First-principles data

formula  method  remark  result
P2/c LuTaO4(010) on P21/m Zn3Mo2O9(001)  r²SCAN+rVV10  -  work of separation W$_{sep}$ 1.25 J m-2; smallest cross-interface atomic separation 2.19 Å; interface dipole 0.572 eV
Pt (110)/cubic La$_{2}$O$_{3}$ (110) interface  r²SCAN+rVV10 with HSE06 band edges  this method failed a lab check: a barrier's change between two metals on one substrate  E$_{c}$ − E$_{F}$ at the interface 2.19 eV; E$_{F}$ − E$_{v}$ at the interface 2.72 eV
CaF$_{2}$ (111) on top of Bi$_{2}$O$_{2}$Se (101)  r²SCAN+rVV10  -  work of separation W$_{sep}$ 0.249 J m-2; smallest cross-interface atomic separation 2.71 Å; interface dipole -0.120 eV
Nb$_{2}$GaC (0001) on top of cubic CdS (111)A  r²SCAN+rVV10  this method failed a lab check: work of separation  work of separation W$_{sep}$ 3.09 J m-2
interface between Pd (111) and GaPO$_{4}$ (01$\bar{1}$2)  r²SCAN+rVV10  -  interfacial spacing d 2.01 Å
Cu$_{2}$ZnGeSe$_{4}$ (001) on top of MgS (100)  r²SCAN+rVV10  -  work of separation W$_{sep}$ 0.430 J m-2; smallest cross-interface atomic separation 2.31 Å; interface dipole 0.721 eV
Pm-3m YZn(111) on I4/mcm SrS2(001)  r²SCAN+rVV10  -  smallest cross-interface atomic separation 2.42 Å; interface dipole -1.32 eV
Sn (110)/Te (10$\bar{1}$0) interface  r²SCAN+rVV10 with HSE06 band edges  this method failed a lab check: a barrier's change between two metals on one substrate  E$_{c}$ − E$_{F}$ at the interface 0.313 eV; E$_{F}$ − E$_{v}$ at the interface 0.0990 eV
HfSiS (001)/cubic GeTe (110) interface  r²SCAN+rVV10 with HSE06 band edges  this method failed a lab check: a barrier's change between two metals on one substrate  E$_{c}$ − E$_{F}$ at the interface 0.361 eV; E$_{F}$ − E$_{v}$ at the interface -0.0794 eV
junction between GaAs and In$_{0.125}$Ga$_{0.875}$As$_{0.4375}$P$_{0.5625}$ on a (001) GaAs substrate  HSE06 + spin-orbit coupling  -  CBM of In$_{0.125}$Ga$_{0.875}$As$_{0.4375}$P$_{0.5625}$ relative to GaAs 0.176 eV; VBM of GaAs relative to In$_{0.125}$Ga$_{0.875}$As$_{0.4375}$P$_{0.5625}$ 0.189 eV; calculated band gap of GaAs 1.30 eV; calculated band gap of In$_{0.125}$Ga$_{0.875}$As$_{0.4375}$P$_{0.5625}$ 1.67 eV
P63/mmc Ru(0001) on Pnma Sr2Si(010)  r²SCAN+rVV10 with HSE06 band edges  this method failed a lab check: a barrier's change between two metals on one substrate  E$_{c}$ − E$_{F}$ at the interface -0.125 eV; E$_{F}$ − E$_{v}$ at the interface 0.917 eV
Sr$_{2}$TiO$_{4}$ (001) on top of GaAs (110)  r²SCAN+rVV10  -  work of separation W$_{sep}$ 0.780 J m-2; smallest cross-interface atomic separation 1.89 Å; interface dipole -2.99 eV
Au (111) on top of RbH (100)  r²SCAN+rVV10  this method failed a lab check: work of separation  work of separation W$_{sep}$ 0.783 J m-2
NiAl (111) on top of Sr$_{3}$P$_{2}$O$_{8}$ (0001)  r²SCAN+rVV10  this method failed a lab check: work of separation  work of separation W$_{sep}$ 0.617 J m-2
TaIr$_{3}$ (110) on top of rhombohedral LaAlO$_{3}$ (10$\bar{1}$4)  r²SCAN+rVV10  -  smallest cross-interface atomic separation 1.93 Å; interface dipole 0.250 eV
Fm-3m Au(100) on P21/c La2SiO5(010), fit 4  r²SCAN+rVV10  this method failed a lab check: work of separation  work of separation W$_{sep}$ 0.763 J m-2